compound	space group	theory	remark	result
MnPt2Pd6	C2/m	r²SCAN	not the ground state	average distance from Pt to its 12 nearest neighbors 2.763 angstrom
Cr-Pt compound CrPt5	#8	GGA-PBEsol	-	average distance from Pt to its 12 nearest neighbors 2.757 angstrom
FeMnPtPd2Ni3	#6	r²SCAN	-	average distance from Pt to its 12 nearest neighbors 2.659 angstrom; average distance from Mn to its 12 nearest neighbors 2.638 angstrom
Fe5Pt2Ni5	C2/m	GGA-PBEsol	-	average distance from Pt to its 12 nearest neighbors 2.597 angstrom